Simulation summary

## pre-reactive complex for gas-phase ligand exchange between TiH₃I and AlH₃ to form TiH₄ and AlH₂I, singlet spin state
ωB97X-D3(BJ) results
bond order (Mayer) of the additional H···Al bonding interaction between the reactants: 0.59
sum of Hirshfeld atomic charges Σq over the fragment from reactant 1: -0.17 e

## the product complex of the gas-phase ligand exchange MoH3Cl2 + AlH3 → MoH4Cl + AlH2Cl, doublet
ωB97X-D3(BJ) results
bond order (Mayer) of the additional H···Al bonding interaction between the reactants: 0.36
sum of Hirshfeld atomic charges Σq over the fragment from reactant 1: -0.13 e
net spin population (α − β) on the first reactant moiety: 0.97